Task: estimate the DFT-r2SCAN result for Sr7SiN6 (space group Pbcn).
Answer: avg. Bader vol. (Sr) 18.7 Å3, avg. Bader vol. (Si) 3.8 Å3 and avg. Bader vol. (N) 20.3 Å3

Q: What does DFT-r2SCAN give for Rh5Zn2InB2 (space group P4/mbm)?
A: The avg. Bader vol. (Rh) is 16.0 Å3, the avg. Bader vol. (Zn) is 11.8 Å3, the avg. Bader vol. (In) is 14.3 Å3 and the avg. Bader vol. (B) is 6.6 Å3.

Q: What does r²SCAN+rVV10 give for RbPbPS4 (space group Pnma)?
A: The avg. Bader vol. (Rb) is 28.6 Å3, the avg. Bader vol. (Pb) is 23.5 Å3, the avg. Bader vol. (P) is 9.8 Å3 and the avg. Bader vol. (S) is 30.7 Å3.

Q: What does r²SCAN+rVV10 give for NbF5 (space group C2/m)?
A: The avg. Bader vol. (Nb) is 8.7 Å3 and the avg. Bader vol. (F) is 14.2 Å3.